{"compound": "bare a-InGaZnO4 surface", "system": "surface O atom (bonded to Ga, and to C of the adsorbate; 0.2 Å above the adsorbate-free surface's top heavy atom) beside intact adsorbed CO, coverage 0.86 per nm²", "method": "r²SCAN+rVV10", "remark": "one small patch, and a learned potential made the glass; a bond of the surface opens", "interatomic distance between bonded O and Ga atoms [Å]": 1.83, "interatomic distance of the O-C bond (substrate to adsorbate) [Å]": 1.34}